{"formula": "monoclinic Na3YCl6", "sg": "P21/c", "xc": "PET-MAD corrected by r2SCAN+rVV10, by classical dynamics", "remark": "the mean slope of a curved Arrhenius plot", "activation energy of Na's diffusion with 2% of its sites empty, in dynamics under a potential corrected by DFT [eV]": 0.49}